First-principles data

Nb (Im-3m), Au at a substitutional site | GGA-PBEsol (remark: this method makes the host too soft in shear; this method missed its lab check) | change in defect formation energy at -1.5% volumetric strain under hydrostatic deformation -30 meV | change in defect formation energy at +1.5% volumetric strain under hydrostatic deformation 29 meV | strain-induced change in formation energy, (110) biaxial strain of -2% -2 meV | strain-induced change in formation energy, (110) biaxial strain of +2% 56 meV | formation energy relative to the unstrained crystal at -1% strain under [100] uniaxial stress -7 meV | formation energy relative to the unstrained crystal at +1% strain under [100] uniaxial stress 5 meV
the gas-phase reaction Mn(iPr-amd)2 → Mn(iPr-amd) + iPr-amd, iPr-amd: N,N'-diisopropylacetamidinato | PBE0-D3(BJ) | shortest Mn-N distance to the leaving ligand in the reactant 2.100 Å | longest Mn–N distance to the leaving group in the reactant 2.104 Å | total Wiberg-Mayer bond order to the dissociating ligand 0.63 | sum of Bader atomic charges over the leaving ligand in the reactant -0.70 e | electronic dissociation energy to unrelaxed fragments 419 kJ mol⁻¹
InGaZnO4 (amorphous, low density, 4.75 g/cm³), O atom (bonded to 1 In and 2 Ga; 3.20 Å from the defect) at interstitial H (charge -1; as H on metal; nearest metals Ga at 1.5 Å, In at 3.0 Å, Ga at 3.2 Å, Ga at 3.4 Å and Ga at 3.5 Å) | HSE06 on r2SCAN geometries (remark: such values missed their lab check; a learned potential made the glass; usually not the lowest form at this charge) | oxygen-17 quadrupolar coupling C_Q 5.21 MHz
the gas-phase reaction SeMe(NHMe) → SeMe + NHMe | a collision-limit estimate on ωB97M-V//PBE0-D3(BJ) (remark: not checked against measurements) | log10 of the upper limit to the high-pressure-limit rate constant (s⁻¹) at 200 °C -5.4 | log10 of the upper limit to the high-pressure-limit rate constant (s⁻¹) at 300 °C -1.3 | log10 of the upper limit to the high-pressure-limit rate constant (s⁻¹) at 400 °C 1.6
an isolated pair of neutral Li and Re atoms, lowest electronic state found, head-on collision, by centre-of-mass energy | scalar-relativistic PBE0 (remark: not checked against measurements; lacks spin-orbit coupling, which matters here) | distance of closest approach r0 at E = 1 eV 1.823 Å | distance of closest approach r0 at E = 3 eV 1.605 Å | distance of closest approach r0 at E = 10 eV 1.247 Å | distance of closest approach r0 at E = 30 eV 0.991 Å | distance of closest approach r0 at E = 100 eV 0.741 Å
beta-Si3N4 (P63/m), Mg on Si's site, in its lowest form at each charge | HSE (remark: not checked against measurements) | V_rel (q = 0) 10.4 Å³
gas-phase reaction Ti(tBu)4 → TiH(tBu)3 + Me2C=CH2 | ωB97M-V//PBE0-D3(BJ) (remark: not checked against measurements) | one-step enthalpy of the transition state relative to the reactants at 298 K 165.4 kJ mol⁻¹ | Δ‡G (one step, 298 K, 1 bar) 162 kJ mol⁻¹ | Δ‡G (one step, 500 K, 1 bar) 161 kJ mol⁻¹ | Δ‡G (one step, 700 K, 1 bar) 162 kJ mol⁻¹
amorphous SiO2 with 4.1 OH per nm², C atom (in a molecule with no bond to the surface; bonded to H, O and C) of intact adsorbed MeCHO, coverage 0.69 per nm² | r2SCAN on r2SCAN+rVV10 geometries (remark: one small patch, and a learned potential made the glass; the surface is metastable, as it has a lower form; at best metastable, as a reacted form is lower) | net Bader charge of the carbon atom in the ground state 0.91 e
surface-bound SiCl3N(CH3)2 on silicon-terminated Mo5Si3(110) | r2SCAN+rVV10//rev-vdW-DF2 (remark: the same calculation in rev-vdW-DF2 missed its lab check) | Ead (negative = bound) -0.62 eV | formation energy relative to CH4(g), NH3(g), SiH4(g), HCl(g) and H2(g) -1.63 eV
C (Fd-3m), interstitial Mn, charge +1 | r²SCAN (remark: rough, as a distortion around the defect is nearly unstable) | Mn–C stretching force constant for the nearest C atom 22.0 eV/Å² | k_stretch(Mn–C) for the 2nd–4th closest C atoms to Mn 23.7 eV/Å² | Mn–C stretching force constant for the 5th to 7th nearest C atoms 14.4 eV/Å² | Mn–C stretching force constant for the 8th to 10th nearest C atoms 13.8 eV/Å²
a shorted capacitor of tetragonal (P4mm) PbTiO3 (001) between Pt(001) electrodes, 25 cation planes thick, ending in PbO, fcc Pt strained to fit the film, abrupt single-domain model | RPBE on r2SCAN+rVV10 geometries (remark: the same calculation in r2SCAN+rVV10 missed its lab check; includes any change in the interface's bonding) | ferroelectric modulation of the electron barrier height (polarisation away from minus towards the electrode) 0.35 eV
a Si dangling bond (backed by three Si) near the interface of HfSiO4 on Si(001), 0.6 Å into the Si from interface 1, the upper (001) face of Si against HfSiO4, total charge 0, reaction: Si• + HF → Si-F + H | HISS + transition-state theory with a kT/h prefactor (remark: one path at one site in one model; the released atom ends up bonded, not free; more than one step, with one saddle converged; not checked against measurements) | common logarithm of the forward rate coefficient in s⁻¹, with zero-point correction, at 125 °C -1.4 | common logarithm of the forward rate coefficient in s⁻¹, with zero-point correction, at 400 °C 4.7 | decadic logarithm of the ZPVE-corrected rate constant of the reverse reaction in s⁻¹ at 125 °C 5.7 | decadic logarithm of the ZPVE-corrected rate constant of the reverse reaction in s⁻¹ at 400 °C 8.9
gas-phase reaction HfCl3(OPh) → HfCl3 + OPh | r2SCAN-D4//PBE0-D3(BJ) (remark: not checked against measurements) | BDE at 298 K 421.6 kJ mol⁻¹
Ti_Zr in free-standing monolayer 1T-ZrS2 | HSE (remark: not checked against measurements) | formation energy when neutral (from hcp Ti and hcp Zr) 1.06 eV
amorphous In-Ga-Zn oxide (In:Ga:Zn = 3:1:2), Ga atom (bonded to 4 O at 1.81 to 1.88 Å) (the higher in coupling of 2 such), defect-free, quenched sample 4 | r2SCAN with semicore states (remark: such values missed their lab check; a learned potential made the glass) | ⁷¹Ga NMR quadrupolar coupling parameter C_Q 19.8 MHz
bare NiAl (110) substrate, C atom (bonded to 3 H and O) of intact adsorbed SiMe3(OMe), adsorption density 1.08 nm⁻² | PBEsol ΔSCF on r2SCAN+rVV10 geometries (remark: its lab check passed, but had no case like this; the hole is probably overscreened in this small cell) | binding energy of the C 1s photoemission line (zero at the Fermi level, calibrated using one measured line) 286.39 eV